DFT results

r2SCAN gives the (113) surface of Ti2BN (space group P21/m) a work function of 3.64 eV. r2SCAN predicts that Co2Ni3Te (space group P63/m) has a calculated band gap of 0.00 eV. r2SCAN gives La<sub>3</sub>CSb (space group Pnma, orthorhombic) a volume of 27.8 Å³/atom. r2SCAN+U gives Ra<sub>2</sub>Fe<sub>2</sub>GeO<sub>7</sub> (space group P2<sub>1</sub>, monoclinic) a net moment of 0.00 μB/atom. r2SCAN predicts that Cu<sub>2</sub>Te<sub>3</sub> (space group Pmma, orthorhombic) has a net moment of 0.00 μB/atom. r2SCAN gives a (001) slab of GaSn<sub>2</sub>Br<sub>5</sub> (space group Cmcm, orthorhombic) a surface energy of 0.06 J/m2. r2SCAN predicts that Y<sub>17</sub>Zr<sub>2</sub>N<sub>21</sub> (space group I4/mmm, tetragonal) has a calculated band gap of 0.00 eV. HSE06 gives MnTi<sub>3</sub>O<sub>8</sub> (space group C2/m, monoclinic) an energy of formation of -2.76 eV/atom. r2SCAN predicts that Al2SbO5F (space group Pnma) has an electronic permittivity by r2SCAN of 3.31. HSE06 predicts that Rb3TaO4 (space group P213) has a calculated least direct gap of 5.12 eV and a calculated band gap with spin-orbit coupling of 5.11 eV. r2SCAN predicts that a (10-10) slab of WCS (space group P6<sub>3</sub>mc, hexagonal) has a work function of 4.53 eV. r2SCAN+U predicts that K<sub>2</sub>CoTe<sub>3</sub>O<sub>12</sub> (space group R-3m, rhombohedral) has an energy of formation of -1.31 eV/atom.